Calculations on interstitial H near the interface of HfO2 on Ga-terminated GaAs(001) (0.7 Å into the amorphous HfO2 from interface 2, the lower cation-terminated (001) face of GaAs against HfO2, bonded to 1 O at charge +1, bonded to 1 O at charge -1) with HISS (remark: one site in one model; a metastable level in HSE06; the H stays a proton, with its electrons on the stack's own atoms; the same calculation in HSE06 missed its lab check) yield an energy of the 0/-1 transition level relative to the valence-band edge of GaAs of 1.24 eV.